Computed values

| Crystal | Symmetry | Case | Theory | Remark | Result |
|---|---|---|---|---|---|
| orthorhombic Mg3SnSe2Te2 | Pmmm | ε_[001] = +0.75%, uniaxial | r²SCAN | - | average volume per atom 25.4 Å^3/atom |
| Al2SeS | - | ultrathin sheet, strained -2% along both in-plane axes | GGA-PBEsol | - | calculated Eg (direct) 2.652 eV |
| C14 YOs2 | P63/mmc | -4.5% biaxial strain in the (0001) plane, other dimensions held | r²SCAN | doubtful | strain-induced change in total energy 138.1 meV/atom |
| tetragonal CdHgBr4 | P-4m2 | - | PBE+D3(BJ) | - | average volume per atom 33.1 Å^3/atom |
| Bi2Te3 | - | ultrathin sheet, strained -1% along both in-plane axes | PBE0@PBE | - | electron affinity χ 3.75 eV |
| trigonal NbSnS2Se2 | P3m1 | - | rev-vdW-DF2 | - | DOS near EF (about ±0.2 eV) 0.572 states/eV per atom |
| HfVS4 | - | ultrathin sheet | GGA-PBE | - | net magnetization 0.17 μB/atom |
| orthorhombic Sb2Se3 | Pnma | (100) biaxial strain, ε = -0.75% | r2SCAN+D3(BJ) | - | maximum distance from Sb to its first-shell neighbors 2.992 angstrom; out-of-plane strain ε⊥ for the (100) orientation 0.756 % |
| rhombohedral AgAu3O2 | R-3m | - | HSE06+D3(BJ) | - | calculated VBM–CBM gap 1.81 eV |
| rhombohedral BaAl2HfO6 | R32 | keeping the BaAl2TiO6 lattice | r²SCAN | - | average nearest-neighbor distance 1.987 angstrom; average distance from the Hf site to its 3 nearest neighbors 2.040 angstrom |
| tetragonal SrAl2ZrO6 | P4/mmm | external pressure of 6 GPa | r²SCAN | - | volume change -2.603 % |
| monoclinic TaNb3C4 | C2/m | external pressure of 1.5 GPa | PW91 | - | DOS near EF (about ±0.2 eV) 0.364 states/eV per atom |